We ran r2SCAN+U on NiHo2BaO5 (Immm) and found that its mean free path at which the normalized cumulative κ_ph reaches 0.5 at 300 K in r²SCAN+U BTE calculations is 10.8 nm and its four-phonon contribution to the total scattering rate of heat-carrying phonons at 300 K (BTE, r2SCAN+U) is 10.4 %.
We ran r2SCAN+U on MgFeC2O6 (R-3) and found that its mean free path at which the normalized cumulative κ_ph reaches 0.5 at 300 K in r²SCAN+U BTE calculations is 16.5 nm and its four-phonon contribution to the total scattering rate of heat-carrying phonons at 300 K (BTE, r2SCAN+U) is 8.2 %.
We ran r2SCAN+U on VNiLiO4 (Imma) and found that its mean free path at which the normalized cumulative κ_ph reaches 0.5 at 300 K in r²SCAN+U BTE calculations is 33.9 nm and its four-phonon contribution to the total scattering rate of heat-carrying phonons at 300 K (BTE, r2SCAN+U) is 6.0 %.
When murdochite-type MnNi6O8 is calculated with r2SCAN+U, the mean free path at which the normalized cumulative κ_ph reaches 0.5 at 300 K in r²SCAN+U BTE calculations is 119.3 nm, the four-phonon contribution to the total scattering rate of heat-carrying phonons at 300 K (BTE, r2SCAN+U) is 5.2 % and the normalised phonon thermal conductivity κ_ph/κ_ph,bulk at grain size d = 50 nm and T = 300 K (r2SCAN+U) is 37.4 %.
We ran r2SCAN+U on MnAgO2 (C2/m) and found that its mean free path at which the normalized cumulative κ_ph reaches 0.5 at 300 K in r²SCAN+U BTE calculations is 53.2 nm and its four-phonon contribution to the total scattering rate of heat-carrying phonons at 300 K (BTE, r2SCAN+U) is 14.9 %.
We ran r2SCAN+U on V2TiO4 (Fd-3m) and found that its mean free path at which the normalized cumulative κ_ph reaches 0.5 at 300 K in r²SCAN+U BTE calculations is 89.9 nm and its four-phonon contribution to the total scattering rate of heat-carrying phonons at 300 K (BTE, r2SCAN+U) is 6.9 %.
We ran r2SCAN+U on Mg3MnO4 (I4/mmm) and found that its mean free path at which the normalized cumulative κ_ph reaches 0.5 at 300 K in r²SCAN+U BTE calculations is 105.6 nm and its four-phonon contribution to the total scattering rate of heat-carrying phonons at 300 K (BTE, r2SCAN+U) is 6.9 %.
When TiCu6O8 (I422) is calculated with r2SCAN+U, the mean free path at which the normalized cumulative κ_ph reaches 0.5 at 300 K in r²SCAN+U BTE calculations is 40.4 nm and the four-phonon contribution to the total scattering rate of heat-carrying phonons at 300 K (BTE, r2SCAN+U) is 5.1 %.